Simulation summary

Formula & Symmetry & Case & Theory & Remark & Mean electron effective mass [m_e] \\
\hline
Cs4Au2PAs & Amm2 & - & TM & - & 0.36 \\
tetragonal BaInAlO$_4$ & I4mm, #107 & - & vdW-DF-cx & - & 0.24 \\
triclinic C$_2$H$_9$N$_5$S$_7$ & P$\bar{1}$, #2 & - & HLE17 & doubtful & 3.60 \\
Ba3WO6 & Fm-3m & at 10 GPa & hybrid DFT (HSE06) & - & 0.62 \\
triclinic C$_3$H$_6$Cl$_6$Si$_3$ & P$\bar{1}$, #2 & P = 2 GPa & HSE06+D3(BJ) & doubtful & 1.83 \\
perovskite MgGeO3 & Pnma & - & DFT (LDA) & - & 0.40 \\
trigonal In$_2$AlPAs$_2$ & P3m1, #156 & P = 1.5 GPa & hybrid DFT (HSE06) & - & 0.09 \\
monoclinic PbBi$_2$Te$_2$Se$_2$ & P2/m, #10 & uniaxially strained by -1.5% along [100] & r²SCAN+rVV10 & - & 0.25 \\
C7H7NO2S4 & P21/c & at 2 GPa & rVV10 & doubtful & 3.42 \\
tetragonal sodium hexafluoroaluminate & I4/mmm, #139 & P = 15 GPa & hybrid DFT (HSE06) & - & 0.60 \\
BaPbScNbO6 & R3 & - & hybrid DFT (HSE06) & doubtful & 0.79 \\
triclinic C$_7$H$_5$Br$_2$NO$_2$ & P$\bar{1}$, #2 & -3% strain along [001], no Poisson relaxation & r²SCAN+D3(BJ) & doubtful & 5.17 \\
monoclinic C$_2$As$_2$F$_{12}$N$_2$Te$_4$ & P2$_1$/c, #14 & P = 4 GPa & r²SCAN+rVV10 & - & 1.06 \\
tetragonal Li$_4$Sr$_4$Bi$_3$Sb & I4mm, #107 & uniaxially strained by +0.75% along [100] & GLLB-SC & doubtful & 0.52 \\
monoclinic SnH$_2$F$_2$ & C2/c, #15 & - & HSE06+D3 & doubtful: it relaxed to a cell whose proportions differ from the given one's by over 8% & 1.01 \\
Ba2SrPbS4 & P2/m & on the lattice of Ba2SrCaS4 & DFT (LDA) & doubtful & 0.42 \\
MgCu2SiS2Se2 & C2 & - & DFT (r2SCAN) & - & 0.22 \\
hexagonal SrHOF & P6$_3$mc, #186 & [1$\bar{1}$00]–[11$\bar{2}$0] shear strain: +3% & MVS & - & 0.52 \\
cubic potassium hexafluoroantimonate & Fm$\bar{3}$m, #225 & uniaxially strained by +1.5% along [001] & DFT (r2SCAN) & - & 1.08 \\
orthorhombic Pb$_2$ZrSnO$_6$ & Pmm2, #25 & +2% biaxial strain in (001), no Poisson relaxation & WC & - & 0.37 \\
trigonal NaLiZnS$_2$ & P3m1, #156 & (0001)-plane biaxial strain: +1.5% & DFT (PBEsol) & - & 0.20 \\
orthorhombic NaAs$_3$O$_4$I$_2$ & Amm2, #38 & P = 2 GPa & PBEsol+D3(BJ) & - & 0.26 \\
trigonal Sc$_2$GaF$_9$ & P$\bar{3}$m1, #164 & -3.6% strain along [0001], no Poisson relaxation & DFT (r2SCAN) & doubtful: two programs disagree under PBEsol & 4.03 \\
Al$_{2}$LuO$_{6}$Y & P$\bar{3}$m1 & uniaxial [1$\bar{1}$00] strain of +1% & DFT (r2SCAN) & - & 0.40 \\